{"compound": "orthorhombic MgSiN2", "method": "DFT (r2SCAN)", "energy of the cheapest swap of two unlike atoms [eV]": 3.18}
{"compound": "Pt2In3", "space_group": "P-3m1", "system": "(01-11) surface", "method": "RPBE", "remark": "on (01−11), next to In and Pt", "barrier to splitting adsorbed O2 in RPBE [eV]": 0.579, "barrier to splitting gaseous O2 in RPBE [eV]": 0.15}
{"compound": "Sc2Rh5P2", "space_group": "P4/mmm, no. 123", "method": "DFT (r2SCAN)", "magnetic moment [μB per atom]": 0.0}
{"compound": "KCu3S2", "space_group": "C2/m", "method": "DFT (r2SCAN)", "bulk modulus [GPa]": 50}
{"compound": "Ag8Hg3Sn4TaSe16", "space_group": "P1, no. 1", "method": "r2SCAN+rVV10", "formation energy [eV per atom]": -0.3}
{"compound": "Ni2Te3O8(111)", "space_group": "C2/c, no. 15", "method": "r2SCAN+U", "adsorption energy of H on an anion [eV]": 0.48}
{"compound": "MgZn15Ge16As8P24(112)", "space_group": "P1, no. 1", "method": "DFT (r2SCAN)", "surface energy [J/m²]": 0.8}
{"compound": "Zr2FeGa8", "space_group": "P4/mmm", "system": "(101) surface", "method": "DFT (r2SCAN)", "surface energy [J/m²]": 1.2}
{"compound": "Sc8OsV7O32", "space_group": "I-4", "method": "DFT (r2SCAN)", "magnetic moment [μB per atom]": 0.1}
{"compound": "Sr4IrZn3", "space_group": "Pm, no. 6", "method": "DFT (r2SCAN)", "formation energy [eV per atom]": -0.3}
{"compound": "Y3GeN2", "space_group": "P63/mmc, no. 194", "method": "r2SCAN+rVV10, harmonic", "lowest optical phonon at Γ (negative if imaginary) by r2SCAN [cm⁻¹]": 54, "highest phonon at Γ without the LO shift by r2SCAN [cm⁻¹]": 488, "lowest phonon among the waves that double the cell (negative if imaginary) by r2SCAN [cm⁻¹]": 20, "most imaginary phonon (negative, or 0 if there is none) by r2SCAN [cm⁻¹]": 0, "top of the phonon spectrum by r2SCAN [cm⁻¹]": 496, "mean phonon frequency by r2SCAN [cm⁻¹]": 247}
{"compound": "Co2Ni3(105)", "space_group": "I4/mmm, no. 139", "method": "RPBE", "adsorption energy of O by RPBE [eV]": 0.166}
{"compound": "YZnGe", "space_group": "P63/mmc, no. 194", "method": "DFT (r2SCAN)", "volume [Å³ per atom]": 20}
{"compound": "La2InTe", "space_group": "P4/mmm, no. 123", "system": "point defect V(In)^{0}", "method": "DFT (r2SCAN)", "change of the net moment by a vacancy [μB]": 0.00}
{"compound": "RbBa7Ru16O48", "space_group": "P-31m", "method": "DFT (r2SCAN)", "volume [Å³ per atom]": 15}
{"compound": "antiperovskite Sc3InN", "space_group": "Pm-3m", "system": "neutral N vacancy", "method": "DFT (r2SCAN)", "change of the net moment by a vacancy [μB]": 1.96}